Q: What does PBEsol on HSE06 geometries give for the nitrogen–silicon complex (N_{Ge}–Si_{Ge}) in diamond-cubic germanium [Fd-3m] (at the measured lattice, charge 0, spin 1/2, about Cs symmetry, nucleus: Ge with 4 Ge at 2.45 Å, 6.16 Å from the atom with the most spin) (remark: the isotropic part lacks core polarization)?
A: The isotropic ⁷³Ge hyperfine coupling a is -10.4 MHz and the axial ⁷³Ge hyperfine coupling b (A∥ = a + 2b) is -0.84 MHz.

Q: What does r2SCAN on HSE06 geometries give for Si on Ge's site next to a vacancy of Ge in rutile GeO2 [P42/mnm] (charge -3, spin 1/2, about C1 symmetry, nucleus: Ge with 6 O at 1.77 to 1.95 Å, 3.55 Å from the atom with the most spin) (remark: the isotropic part lacks core polarization)?
A: The isotropic ⁷³Ge hyperfine coupling a is 1.03 MHz and the axial ⁷³Ge hyperfine coupling b (A∥ = a + 2b) is -0.05 MHz.